First-principles data

1. orthorhombic InBa [Cmcm, #63]: PET-MAD-S 1.6 (machine-learned potential) cell volume per atom 36 Å3/atom
2. rhombohedral TlOsO3 [R-3, #148]: MN15-L calculated energy band gap 0.0 eV
3. Hf2CSn [R3m], (11-20) surface, 6.6 Å film: DFT-PBEsol calculated energy band gap 0.0 eV
4. cubic Cu3CaGe4O12 [Im-3, #204]: DFT-PBEsol total magnetic moment per atom 0.1 Bohr magnetons per atom
5. triclinic Sn7Pd4Sr3 [P-1, #2], neutral tin vacancy defect (VSn) (5-fold site), 28 atoms per supercell, pure elements as reference: r2SCAN+SOC (remark: doubtful: it includes the strain energy of another functional's geometry) ΔE_f 1.3 eV
6. monoclinic Sn2VS4Se2 [C2/m, #12], sheet, 2-layer slab: r2SCAN+D3(BJ) avg. NN distance r_NN 2.489 Å, out-of-plane distance between the outermost atoms 9.350 Å, mean interlayer d-spacing 5.927 Å
7. beta-molybdenum disilicide, gold on the silicon site (AuSi), 1 out of 18: r2SCAN+rVV10 (remark: doubtful) energy of substitution 2.0 eV
8. monoclinic Ca4O3F2 [C2/m, #12], (001)-oriented surface, film thickness 14.3 Å: HSE03 calculated energy band gap 4.9 eV
9. MgCu2SiTe4 [Pmn21]: DFT-PBEsol effective mass of electrons 0.35 m_e
10. hexagonal Sn2In3IrLa3 [P-62m, #189]: DFT-HSE06 bulk modulus B_0 71 GPa
11. monoclinic MoW2NbSe8 [Cm, #8], neutral tungsten vacancy defect (VW) (site 1 of 2), 24 atoms per supercell, pure elements as reference: r2SCAN+D3(BJ) ΔE_f 3.6 eV
12. NbVCu2Ge4 [P4mm]: HISS DOS within ~0.4 eV of E_F 0.165 states/eV per atom
13. tetragonal SnCd3S4 [P4/mmm, #123]: r2SCAN+SOC DOS within ~0.4 eV of E_F 0.097 states/eV per atom
14. CrTa3, (110) film, ~9 Å thick, outermost Cr replaced by W: DFT-PBEsol DOS within ~0.2 eV of E_F 0.968 states/eV per atom
15. FePt2Zn [P4/mmm], (110) surface, 9.8 Å film: DFT-HSE06 total magnetic moment per atom 1.0 Bohr magnetons per atom
16. rhombohedral beta-CuCNS, germanium on the copper site (GeCu), 1 out of 16: DFT (LDA) total spin moment m_s of the cell 0.999 μ_B, largest on-site spin moment 0.256 μ_B
17. monoclinic Ga9Ag3Au10In2La6 [C2, #5], intermediate defect pair: DFT-PBEsol minimum In–In separation 4.290 Å
18. K9Ba9Sb8Te [R3m], far pair: optB88-vdW (remark: doubtful: it includes the strain energy of another functional's geometry) binding energy E_b of the defect pair (negative for attraction) 0.166 eV
19. tetragonal Zn4S2SeTe [P-4m2, #115], neutral sulfur vacancy defect (VS), 32 atoms per supercell: DFT-r2SCAN calculated widest DOS gap near the Fermi level E_F 1.696 eV, calculated electronic gap between occupied and empty levels 1.696 eV
20. orthorhombic Ga4Cu2AuAg3 [Amm2, #38]: DFT-r2SCAN DOS within ~0.4 eV of E_F 0.290 states/eV per atom
21. tetragonal AuSrP [I-4m2, #119], (100)-oriented surface, film thickness 6.4 Å: DFT-r2SCAN avg. NN distance r_NN 2.599 Å, slab thickness between the outermost nuclei 4.600 Å, shortest nearest-neighbor distance 2.179 Å
22. cubic NiMoTiHf [F-43m, #216], (110)-oriented surface, film thickness 6.6 Å: DFT-HSE06 (remark: doubtful: it includes the strain energy of another functional's geometry) surface energy γ 2.4 J/m^2
23. trigonal Fe2RuBa3O9 [P-3m1, #164], cobalt on the iron site (CoFe), 1 out of 4: DFT-HSE06 DOS within ~0.4 eV of E_F 0.082 states/eV per atom, spin polarization ratio near the Fermi energy 92.07 %, total spin moment m_s of the cell 23 μ_B, largest on-site spin moment 3.946 μ_B
24. monoclinic Ga2Al2InBP6 [Cm, #8]: r2SCAN-L directionally averaged hole effective mass (harmonic mean) 0.294 m_e
25. hexagonal Ag2Ti [P6/mmm, #191]: DFT-HSE06 DOS within ~0.2 eV of E_F 0.632 states/eV per atom, average Fermi velocity 5.115 10⁵ m/s
26. YNi2Zn4 [P42/mnm], (001) surface, 8.0 Å film: DFT-r2SCAN DOS within ~0.2 eV of E_F 0.519 states/eV per atom
27. Li2InAlSe4 [I-42m], neutral Cu interstitial, 40-atom cell, from the pure elements: DFT-r2SCAN ΔE_f 1.9 eV
28. tetragonal CuRuNb [I4mm, #107], (110)-oriented surface, film thickness 11.4 Å: DFT-HSE06 DOS within ~0.2 eV of E_F 0.425 states/eV per atom
29. Co6Ga5Ge [Cmmm], neutral Co vacancy (next to 6 Co, 7 Ga and 1 Ge), 36-atom cell: DFT-r2SCAN mean outward relaxation of the nearest neighbours around the defect -0.023 Å, largest atomic shift in the host crystal 0.085 Å
30. tetragonal Sn8HgZnPt6La4 [I-42m, #121]: PET-MAD-S 1.6 (machine-learned potential) (remark: doubtful: the cell and its end members may not have kept one structure) energy relative to the composition-weighted average of La2Pt3ZnSn4 and La2Pt3HgSn4 in their P-4m2 forms -3.865 meV/atom
31. tetragonal SnMgSb2 [I-42d, #122], (110)-oriented surface, film thickness 4.6 Å: DFT-PBEsol ionization potential 5.1 eV
32. rhombohedral Ag2Pt3 [R-3m, #166], (10-11)-oriented surface, film thickness 7.2 Å: DFT-r2SCAN work function φ 5.0 eV